DFT results

Y2IrRh (Fm-3m), Ni substituting for Ir, 1 in 8
functional: PBEsol
DOS within ~0.4 eV of E<sub>F</sub>: 0.428 states/eV per atom

Ru-Pt-Ni compound Ru<sub>3</sub>PtNi<sub>2</sub> (Pmma), (100)-oriented surface, 7.4 Å film
functional: HSEsol
remark: doubtful: it includes the strain energy of another functional's geometry
E<sub>surf</sub>: 2.90 J m⁻²

Y<sub>2</sub>AuCuSi<sub>2</sub> (yttrium gold copper silicide) (P-6m2), neutral vacancy on the copper sublattice, 24-atom cell
functional: PBEsol
DOS within ~0.4 eV of E<sub>F</sub>: 0.457 states/eV per atom

Ba-Sr-Mg compound Ba<sub>2</sub>SrMg (P4mm), (110)-oriented surface, 12.0 Å film
functional: HSE06
E<sub>vac</sub> − E<sub>F</sub>: 2.50 eV